Formula, Space group, Theory, Bulk modulus [GPa]
Ca₆Se₃Te₂, "C2/m, No. 12", GGA-PBEsol, 39
AsBaPS₈Ti, "P3, No. 143", PET-OMAD-S+D3(BJ) (machine-learned potential), 41
CdMg₂Se₄Zn, "I4̄2m, No. 121", PET-OMAD-S (machine-learned potential), 51
NSc₂ZnZr, "P4/mmm, No. 123", PET-OMat-S (machine-learned potential), 115
As₂Ca₂CsRb, "P4mm, No. 99", PET-OMat-S (machine-learned potential), 20
IInO₆Sr, "P312, No. 149", PET-MAD-S 1.6 (machine-learned potential), 86
AuCaCuLa, "F4̄3m, No. 216", DFT-LDA, 70
CuV₃, "Cmmm, No. 65", PET-OMat-S (machine-learned potential), 162